Crystal, Symmetry, System, Functional, Remark, Apparent carrier concentration from the magnitude of the mean Hall coefficient at 295 K [×10²² cm⁻³], Hall mobility at 295 K normalized to a 1 nm mean free path [cm²/(V s)]
lutetium palladium germanide (LuPdGe), "Imm2, no. 44", "r2SCAN structure, axes a < c < b", PBEsol + Boltzmann transport with a constant mean free path, the same calculation in r2SCAN missed its lab check; so anisotropic that a polycrystal's value can lie far from the mean, 1.57, 1.49